the aqueous oxidation of the Si-H bond of Si(OSiH3)2(SiH3)-H (a cluster model of silicon's native oxide) by HO2⁻, 3 further explicit waters, etchant at 1 mol/L, multistep oxidation by ωB97M-V/C-PCM//B3LYP-D4 (remark: this method missed its lab check) → effective activation Gibbs energy at 25 °C (maximum rise above the lowest preceding minimum, reactants included) 61.0 kJ/mol, log10 of the Eyring rate constant per bond (s⁻¹) at 25 °C and 1 M etchant 2.1
the aqueous cleavage of the Zr-O bond of Zr(OH)2F-OZr(OH)3 (a cluster model of ZrO2) by HF with H3O⁺, 3 further explicit waters, etchant at 1 mol/L, its parts already together, an alternative to the lowest path found, a path on which the metal first binds the new group by r2SCAN-D4/SMD//B3LYP-D4 (remark: this method missed its lab check; the metal has fewer neighbors than in many solids, so may react far more easily than its film; the metal may hold too few waters; ωB97M-V's barriers on metals are below measured ones; forms with a further bridge, which can be much lower, were left out) → effective activation Gibbs energy at 25 °C (maximum rise above the lowest preceding minimum, reactants included) 57.9 kJ/mol
Si–Si bond rupture in aqueous medium with OH⁻ as the etching species (silicon represented by the cluster SiF3–Si(SiH3)3), explicit solvation by 3 further H2O, 1 mol dm⁻³ etchant, by an associative mechanism by ωB97M-V/SMD//B3LYP-D4 (remark: this method missed its lab check) → effective activation Gibbs energy at 25 °C (maximum rise above the lowest preceding minimum, reactants included) 45.8 kJ/mol, log10 of the Eyring rate constant per bond (s⁻¹) at 25 °C and 1 M etchant 4.8
the aqueous cleavage of the Si-N bond of Si(OH)3-NH2 (a cluster model of silicon nitride) by HF with HCl, 3 further explicit waters, etchant at 1 mol/L, its parts already together, associative path by r2SCAN-D4/SMD//B3LYP-D4 (remark: this method missed its lab check; ωB97M-V's Si-N barriers are far below those from measured etch rates) → ΔG‡(25 °C, largest rise from reactants or any earlier minimum, incl. off-path) 17.7 kJ/mol, log10 of the reaction rate per bond in 1/s from the Eyring equation at 25 °C with the preassociated etchant complex at 1 M 9.7
aqueous cleavage of the Si-O bond of Si-OH at a corner of the cube Si8O12, whose other corners bear H (a cluster model of SiO2) by HF2⁻, explicit solvation by 3 further H2O, 1 mol dm⁻³ etchant, by an associative mechanism by r2SCAN-D4/SMD//B3LYP-D4 (remark: this method missed its lab check) → effective activation Gibbs energy at 25 °C (maximum rise above the lowest preceding minimum, reactants included) 52.9 kJ/mol, log10 of the Eyring rate constant per bond (s⁻¹) at 25 °C and 1 M etchant 3.5
attack of OH⁻ on Si(OH)F2-CH2SiH3 (a cluster representing SiC or SiCO) with Si–C cleavage in water, explicit solvation by 3 further H2O, 1 mol dm⁻³ etchant, by an associative mechanism by LC-ωPBE-D3(BJ)/SMD//B3LYP-D4 (remark: this method missed its lab check) → effective activation Gibbs energy at 25 °C (maximum rise above the lowest preceding minimum, reactants included) 137.0 kJ/mol, log10 of the Eyring rate constant per bond (s⁻¹) at 25 °C and 1 M etchant -11.2
the aqueous cleavage of the Ge-O bond of Ge(OH)F2-OGe(OH)3 (a cluster model of GeO2) by HF with H3O⁺, 3 further explicit waters, etchant at 1 mol/L, its parts already together, associative path by PBE0-D3(BJ)/SMD//B3LYP-D4 (remark: this method missed its lab check) → ΔG‡(25 °C, largest rise from reactants or any earlier minimum, incl. off-path) 37.5 kJ/mol, log10 of the reaction rate per bond in 1/s from the Eyring equation at 25 °C with the preassociated etchant complex at 1 M 6.2
aqueous cleavage of the Si-Si bond of Si(OSiH3)(SiH3)(OH)-SiH3 (a cluster model of silicon with oxygen) by F⁻, explicit solvation by 3 further H2O, 1 mol dm⁻³ etchant, by an associative mechanism by r2SCAN-D4/SMD//B3LYP-D4 (remark: this method missed its lab check) → effective activation Gibbs energy at 25 °C (maximum rise above the lowest preceding minimum, reactants included) 46.1 kJ/mol, log10 of the Eyring rate constant per bond (s⁻¹) at 25 °C and 1 M etchant 4.7
H3PO4-assisted hydrolysis of the Si–N bond of SiH-NH at a corner of the Si4(NH)6 cage (silicon nitride cluster model, other corners H-terminated) in aqueous solution, explicit solvation by 3 further H2O, 1 mol dm⁻³ etchant, by an associative mechanism by r2SCAN-D4/SMD//B3LYP-D4 (remark: this method missed its lab check; rough, as its top isn't a saddle; ωB97M-V's Si-N barriers are far below those from measured etch rates) → effective activation Gibbs energy at 25 °C (maximum rise above the lowest preceding minimum, reactants included) 17.7 kJ/mol, log10 of the Eyring rate constant per bond (s⁻¹) at 25 °C and 1 M etchant 9.7
wet-etch reaction in which liquid water breaks the Si-Si bond of silicon modeled as a SiH2(OH)-SiH3 cluster, extra explicit H2O: 3, medium: pure water, path: associative, not the lowest found by ωB97M-V/SMD//B3LYP-D4 (remark: this method missed its lab check) → effective activation Gibbs energy at 25 °C (maximum rise above the lowest preceding minimum, reactants included) 106.5 kJ/mol
hydrolysis of the Si–N bond in the SiCN cluster model Si(OH)3-N(CH3)2 by H2O in aqueous solution, associative route in pure H₂O, 3 explicit waters in addition to the reactants by LC-ωPBE-D3(BJ)/SMD//B3LYP-D4 (remark: this method missed its lab check; ωB97M-V's Si-N barriers are far below those from measured etch rates) → effective activation Gibbs energy at 25 °C (maximum rise above the lowest preceding minimum, reactants included) 50.5 kJ/mol, decadic logarithm of the Eyring–Polanyi rate per bond in s⁻¹ at 25 °C in neat water 3.9
aqueous cleavage of the Si-N bond of Si(NH2)3-NHSiH3 (a cluster model of silicon nitride) by H2O2 (keeping its O-O bond), 1 M etchant, 3 more waters treated explicitly, associative channel, distinct from the lowest-lying path found by r2SCAN-D4/SMD//B3LYP-D4 (remark: this method missed its lab check; ωB97M-V's Si-N barriers are far below those from measured etch rates) → effective activation Gibbs energy at 25 °C (maximum rise above the lowest preceding minimum, reactants included) 44.1 kJ/mol
aqueous cleavage of the Si-O bond of Si(OH)F2-OH by OH⁻, explicit solvation by 3 further H2O, 1 mol dm⁻³ etchant, by an associative mechanism by LC-ωPBE-D3(BJ)/SMD//B3LYP-D4 (remark: this method missed its lab check) → effective activation Gibbs energy at 25 °C (maximum rise above the lowest preceding minimum, reactants included) 72.9 kJ/mol, log10 of the Eyring rate constant per bond (s⁻¹) at 25 °C and 1 M etchant 0.0
the aqueous cleavage of the Ge-Si bond of Ge(GeH3)(SiH3)(OH)-SiH3 (a cluster model of SiGe) by water, 3 further explicit waters, in pure water, an alternative to the lowest path found, direct path with no adduct by ωB97M-V/C-PCM//B3LYP-D4 (remark: this method missed its lab check; rough, as a constrained structure stands in for a saddle; ωB97M-V's barriers for Ge and SiGe are far above those from measured etch rates) → effective activation Gibbs energy at 25 °C (maximum rise above the lowest preceding minimum, reactants included) 186.8 kJ/mol
aqueous cleavage of the Si-H bond of Si(OSiH3)(SiH3)(OH)-H (a cluster model of silicon with oxygen) by HF, explicit solvation by 3 further H2O, 1 mol dm⁻³ etchant, by an associative mechanism by LC-ωPBE-D3(BJ)/SMD//B3LYP-D4 (remark: this method missed its lab check) → effective activation Gibbs energy at 25 °C (maximum rise above the lowest preceding minimum, reactants included) 74.2 kJ/mol, log10 of the Eyring rate constant per bond (s⁻¹) at 25 °C and 1 M etchant -0.2
the aqueous cleavage of the Si-O bond of Si(OH)F2-OSiH3 (a cluster model of SiO2) by F⁻ with NH4⁺, 3 further explicit waters, etchant at 1 mol/L, its parts already together, associative path by r2SCAN-D4/SMD//B3LYP-D4 (remark: this method missed its lab check) → effective activation Gibbs energy at 25 °C (maximum rise above the lowest preceding minimum, reactants included) 45.3 kJ/mol, log10 of the reaction rate per bond in 1/s from the Eyring equation at 25 °C with the preassociated etchant complex at 1 M 4.9
aqueous cleavage of the Si-Si bond of SiH(OSiH3)2-SiH3 (a cluster model of silicon's native oxide) by F⁻, 1 M etchant, 3 more waters treated explicitly, associative channel, distinct from the lowest-lying path found by DLPNO-CCSD(T)/CBS//B3LYP-D4 plus ωB97M-V/SMD solvation (remark: this method missed its lab check; rough, as a constrained structure stands in for a saddle) → effective activation Gibbs energy at 25 °C (maximum rise above the lowest preceding minimum, reactants included) 67.3 kJ/mol
Si–O bond cleavage by aqueous OH⁻ in the low-k organosilicate cluster model Si(CH3)(OH)2-OSiH3, explicit solvation by 3 further H2O, 1 mol dm⁻³ etchant, by an associative mechanism by LC-ωPBE-D3(BJ)/SMD//B3LYP-D4 (remark: this method missed its lab check) → effective activation Gibbs energy at 25 °C (maximum rise above the lowest preceding minimum, reactants included) 69.0 kJ/mol, log10 of the Eyring rate constant per bond (s⁻¹) at 25 °C and 1 M etchant 0.7
the aqueous cleavage of the Si-H bond of Si(SiH3)F2-H (a cluster model of silicon) by water, 3 further explicit waters, in pure water, an alternative to the lowest path found, associative path by PBE0-D3(BJ)/SMD//B3LYP-D4 (remark: this method missed its lab check) → effective activation Gibbs energy at 25 °C (maximum rise above the lowest preceding minimum, reactants included) 57.9 kJ/mol
Si nitride Si-N bond cleavage by H2F3⁻ (Si(NHSiH3)2F-NHSiH3 cluster, aqueous phase), explicit solvation by 3 further H2O, 1 mol dm⁻³ etchant, by an associative mechanism by LC-ωPBE-D3(BJ)/SMD//B3LYP-D4 (remark: this method missed its lab check; ωB97M-V's Si-N barriers are far below those from measured etch rates) → effective activation Gibbs energy at 25 °C (maximum rise above the lowest preceding minimum, reactants included) 51.3 kJ/mol, log10 of the Eyring rate constant per bond (s⁻¹) at 25 °C and 1 M etchant 3.8
aqueous-phase Si–H bond breaking induced by OH⁻ in the Si(GeH3)F2–H cluster representing SiGe, explicit solvation by 3 further H2O, 1 mol dm⁻³ etchant, by an associative mechanism by ωB97M-V/C-PCM//B3LYP-D4 (remark: this method missed its lab check; another path, with a much lower barrier, may be taken instead) → effective activation Gibbs energy at 25 °C (maximum rise above the lowest preceding minimum, reactants included) 71.8 kJ/mol, log10 of the Eyring rate constant per bond (s⁻¹) at 25 °C and 1 M etchant 0.2
Si–O bond-breaking reaction of HF with the zirconium silicate cluster Si(OH)3-OZr(OH)3 in water, explicit solvation by 3 further H2O, 1 mol dm⁻³ etchant, by an associative mechanism by PBE0-D3(BJ)/SMD//B3LYP-D4 (remark: this method missed its lab check; the metal has fewer neighbors than in many solids, so may react far more easily than its film; the metal may hold too few waters; forms with a further bridge, which can be much lower, were left out) → effective activation Gibbs energy at 25 °C (maximum rise above the lowest preceding minimum, reactants included) 69.8 kJ/mol, log10 of the Eyring rate constant per bond (s⁻¹) at 25 °C and 1 M etchant 0.6
hydrolysis of the Ga–As bond in the GaAs cluster model Ga(OH)2(H2O)-AsH2 by H2O in aqueous solution, +2 explicit H2O, pure H2O, hydrolysis by ωB97M-V/C-PCM//B3LYP-D4 (remark: this method missed its lab check; the metal has fewer neighbors than in many solids, so may react far more easily than its film; the metal may hold too few waters; ωB97M-V's barriers on metals are below measured ones) → effective activation Gibbs energy at 25 °C (maximum rise above the lowest preceding minimum, reactants included) 91.6 kJ/mol, decadic logarithm of the Eyring–Polanyi rate per bond in s⁻¹ at 25 °C in neat water -3.3
the aqueous cleavage of the Si-O bond of Si(OH)2F-OSiH3 (a cluster model of SiO2) by HF2⁻ with NH4⁺, 3 further explicit waters, etchant at 1 mol/L, its parts already together, associative path by r2SCAN-D4/SMD//B3LYP-D4 (remark: this method missed its lab check) → effective activation Gibbs energy at 25 °C (maximum rise above the lowest preceding minimum, reactants included) 36.0 kJ/mol, log10 of the reaction rate per bond in 1/s from the Eyring equation at 25 °C with the preassociated etchant complex at 1 M 6.5
HF-induced splitting of Si(GeH3)2(OH)-GeH3 (SiGe model cluster) at its Si–Ge bond under aqueous conditions, explicit solvation by 3 further H2O, 1 mol dm⁻³ etchant, by an associative mechanism by ωB97M-V/SMD//B3LYP-D4 (remark: this method missed its lab check; ωB97M-V's barriers for Ge and SiGe are far above those from measured etch rates) → effective activation Gibbs energy at 25 °C (maximum rise above the lowest preceding minimum, reactants included) 71.9 kJ/mol, log10 of the Eyring rate constant per bond (s⁻¹) at 25 °C and 1 M etchant 0.2, base-10 logarithm of the second-order rate constant per bond in L/(mol·s) from the Eyring equation at 25 °C and infinite dilution 0.2
HCl-induced splitting of Ti(OH)3-OTi(OH)3 (TiO2 model cluster) at its Ti–O bond under aqueous conditions, microsolvated by 3 additional H2O, c(preassociated etchant) = 1 mol/L, entering ligand first adds to the metal center by ωB97M-V/SMD//B3LYP-D4 (remark: this method missed its lab check; the metal has fewer neighbors than in many solids, so may react far more easily than its film; the metal may hold too few waters; ωB97M-V's barriers on metals are below measured ones; forms with a further bridge, which can be much lower, were left out) → effective activation Gibbs energy at 25 °C (maximum rise above the lowest preceding minimum, reactants included) 51.7 kJ/mol, log10 of the reaction rate per bond in 1/s from the Eyring equation at 25 °C with the preassociated etchant complex at 1 M 3.7
the aqueous cleavage of the Si-Si bond of Si(SiH3)2(OH)-SiH3 (a cluster model of silicon) by water, 4 further explicit waters, in pure water, associative path by ωB97M-V/C-PCM//B3LYP-D4 (remark: this method missed its lab check) → effective activation Gibbs energy at 25 °C (maximum rise above the lowest preceding minimum, reactants included) 113.5 kJ/mol, decadic logarithm of the Eyring–Polanyi rate per bond in s⁻¹ at 25 °C in neat water -7.1
the aqueous cleavage of the Ge-Si bond of GeH(SiH3)(OH)-SiH3 (a cluster model of SiGe) by water, 3 further explicit waters, in pure water, direct path with no adduct by DLPNO-CCSD(T)/CBS//B3LYP-D4 plus ωB97M-V/SMD solvation (remark: this method missed its lab check; ωB97M-V's barriers for Ge and SiGe are far above those from measured etch rates) → effective activation Gibbs energy at 25 °C (maximum rise above the lowest preceding minimum, reactants included) 183.2 kJ/mol, decadic logarithm of the Eyring–Polanyi rate per bond in s⁻¹ at 25 °C in neat water -19.3
Si-O hydrolysis step in acidic wet etching of SiO2 (modeled by the Si(OH)2F-OSiH3 cluster) with aqueous H3O⁺, explicit solvation by 4 further H2O, 1 mol dm⁻³ etchant, by an associative mechanism by r2SCAN-D4/SMD//B3LYP-D4 (remark: this method missed its lab check; probably too high, as the hydronium must stay beside the bond) → effective activation Gibbs energy at 25 °C (maximum rise above the lowest preceding minimum, reactants included) 63.4 kJ/mol, log10 of the Eyring rate constant per bond (s⁻¹) at 25 °C and 1 M etchant 1.7
the aqueous oxidation of the Si-C bond of Si(OSiH3)3-CH3 (a cluster model of a low-k organosilicate) by H2O2, 3 further explicit waters, etchant at 1 mol/L, an alternative to the lowest path found, one-step oxidation by ωB97M-V/SMD//B3LYP-D4 (remark: this method missed its lab check) → effective activation Gibbs energy at 25 °C (maximum rise above the lowest preceding minimum, reactants included) 178.1 kJ/mol
Si–Si bond rupture in aqueous medium with HF2⁻ as the etching species (silicon represented by the cluster Si(SiH3)3–SiH3), 1 M etchant, 3 more waters treated explicitly, associative channel, distinct from the lowest-lying path found by r2SCAN-D4/SMD//B3LYP-D4 (remark: this method missed its lab check) → effective activation Gibbs energy at 25 °C (maximum rise above the lowest preceding minimum, reactants included) 136.0 kJ/mol
splitting of Si(OH)3-OH at its Si-O bond by HF with water as the solvent, 1 further explicit water, etchant at 1 mol/L, an alternative to the lowest path found, associative path by r2SCAN-D4/SMD//B3LYP-D4 (remark: this method missed its lab check) → effective activation Gibbs energy at 25 °C (maximum rise above the lowest preceding minimum, reactants included) 71.9 kJ/mol